Simulation summary

- cubic (zinc-blende) ZnS(110) with a 1:1 H2S:top-layer Zn ratio, one third of the H2S split to SH + H, surface S atom (bonded to 2 H; donating an H bond to S; 1.9 Å above the adsorbate-free surface's top heavy atom) beside reacted HCl (split into Cl (on Zn) and H (on S)), coverage 0.82 per nm²: r2SCAN+rVV10 (remark: the surface is metastable, as it has a lower form; other products may be lower) d(S–H) 1.35 Å, H···acceptor distance of the hydrogen bond donated to S 2.64 Å
- bare (110)-oriented tungsten surface, S atom (bonded to 2 H, and to 2 W of the surface) of intact adsorbed H2S, coverage 0.88 per nm²: r2SCAN+rVV10 (remark: at best metastable, as a reacted form is lower) d(S–H) 1.36 Å, S–W(surf) bond length 2.44 Å, vertical distance above the highest heavy atom of the adsorbate-free surface 2.1 Å